With TASK, we obtain for interstitial Si near the interface of HfO2/SiO2 on Si(001) (1.7 Å into the amorphous SiO2 from interface 2, the first interface of SiO2 with HfO2, bonded to 2 O at charge +2, bonded to 3 O + 1 Si at charge 0) (remark: one site in one model; shallow levels aren't counted; includes a wider rearrangement of the stack; the defect moves or rebonds away from this site) an equilibrium charge state at E$_F$ = E$_{VBM}$ of Si of 2 e and a stable charge state at the Si CBM of 0.00 e.
Calculations on near-interface Au_Si in the SiO$_2$/Si(001) system (3.6 Å from interface 1 on the Si side) with r2SCAN meta-GGA (remark: one site in one model; shallow levels aren't counted) yield an equilibrium charge state at E$_F$ = E$_{VBM}$ of Si of 0.00 e and a stable charge state at the Si CBM of -1 e.
Calculations on near-interface W_Si in the Si$_4$O$_5$N$_2$/Si(001) system (site with 1 N and 3 O neighbors in amorphous Si$_4$O$_5$N$_2$, 1.4 Å away from interface 2) with HSE06 hybrid DFT (remark: one site in one model; shallow levels aren't counted; includes a wider rearrangement of the stack; its rebonding leaves an atom further out short of a bond) yield an equilibrium charge state at E$_F$ = E$_{VBM}$ of Si of 1 e and a stable charge state at the Si CBM of -1 e.
With HSE06 hybrid DFT, we obtain for near-interface S_Si in the Si$_3$N$_4$/Si(001) system (3.3 Å from interface 1 on the Si side) (remark: one site in one model; shallow levels aren't counted) an equilibrium charge state at E$_F$ = E$_{VBM}$ of Si of 2 e and a stable charge state at the Si CBM of 0.00 e.